Q: What does DFT (PBE) give for cubic BaSnO<sub>3</sub> (Pm-3m, cubic) (+2.4% biaxial strain in the (110) plane)?
A: The energy relative to the unstrained structure is 13.71 meV atom⁻¹ and the half-trace of the in-plane stress tensor (compression negative) is 6.189 GPa.

Task: estimate the GFN1-xTB (tight binding) result for WZ InP (-1% biaxial strain in the (11-20) plane).
Answer: energy relative to the unstrained structure 1.914 meV atom⁻¹ and half-trace of the in-plane stress tensor (compression negative) -1.147 GPa

Task: estimate the PET-OMAD-S (machine-learned potential) result for orthorhombic InSb (Pmmn, orthorhombic) (-1% uniaxial strain along [010]).
Answer: energy relative to the unstrained structure 0.970 meV atom⁻¹ and uniaxial stress (tension positive) -1.196 GPa

Task: estimate the Stillinger-Weber (force field) result for monoclinic ordered Cd<sub>0.5</sub>Zn<sub>0.5</sub>S (Pm, monoclinic) (-0.75% biaxial strain in the (001) plane).
Answer: energy relative to the unstrained structure 1.131 meV atom⁻¹ and half-trace of the in-plane stress tensor (compression negative) -1.111 GPa

Task: estimate the GFN1-xTB (tight binding) result for a two-dimensional structure of ordered W<sub>0.5</sub>Mo<sub>0.5</sub>S<sub>2</sub> (-1.5% uniaxial strain in its plane, at right angles to a shortest lattice vector).
Answer: energy relative to the unstrained structure 2.075 meV atom⁻¹ and σ<sub>2D</sub> (uniaxial, tensile positive) -1.494 N/m

Task: estimate the CHGNet 0.3.0 (machine-learned potential) result for orthorhombic SrCo<sub>2</sub>O<sub>3</sub> (Cmmm, orthorhombic) (+0.8% biaxial strain in the (010) plane) (remark: doubtful: it relaxed to a cell whose proportions differ from the given one's by over 8%).
Answer: energy relative to the unstrained structure 0.450 meV atom⁻¹ and half-trace of the in-plane stress tensor (compression negative) 0.531 GPa

Q: What does PET-MAD-S 1.6 (machine-learned potential) give for orthorhombic SrCu<sub>2</sub>O<sub>3</sub> (Cmmm, orthorhombic) (-3.6% biaxial strain in the (010) plane, other dimensions held)?
A: The energy relative to the unstrained structure is 27.49 meV atom⁻¹ and the half-trace of the in-plane stress tensor (compression negative) is -10.26 GPa.

Task: estimate the DFT (r2SCAN) result for monoclinic AgIn (C2/m, monoclinic) (-1.5% biaxial strain in the (001) plane) (remark: doubtful).
Answer: energy relative to the unstrained structure 2.825 meV atom⁻¹

Q: What does MACE-MPA-0 (machine-learned potential) give for rhombohedral Ga<sub>2</sub>NAs (R3m, rhombohedral) (+1.5% uniaxial strain along [1-100])?
A: The energy relative to the unstrained structure is 0.878 meV atom⁻¹ and the uniaxial stress (tension positive) is 1.087 GPa.

Task: estimate the rigid-ion Morse (force field) result for trigonal ordered Mg<sub>0.5</sub>Zn<sub>0.5</sub>O (P3m1, trigonal) (+2% biaxial strain in the (0001) plane).
Answer: energy relative to the unstrained structure 3.567 meV atom⁻¹ and half-trace of the in-plane stress tensor (compression negative) 2.008 GPa

Q: What does GFN1-xTB (tight binding) give for CaF2-type CoSi<sub>2</sub> (+4.5% shear strain between [001] and [110])?
A: The energy relative to the unstrained structure is 4.934 meV atom⁻¹ and the shear stress σ<sub>s</sub> is 2.475 GPa.

Task: estimate the DFT (PBE) result for AgInPCl (P3m1) (+3% biaxial strain in the (10-10) plane).
Answer: energy relative to the unstrained structure 9.816 meV atom⁻¹ and half-trace of the in-plane stress tensor (compression negative) 1.696 GPa